Computed values

[PET-OMat-S (machine-learned potential)] MnNi₂As (P4/mmm): bulk modulus B = 110 GPa
[DFT (r2SCAN)] GaCoF6 (R-3), at 2.5 GPa: D(E) averaged from about 0.2 eV below to about 0.2 eV above EF = 0.638 states/eV per atom, spin polarization near EF = -100 %, largest on-site spin moment = 3.244 μ_B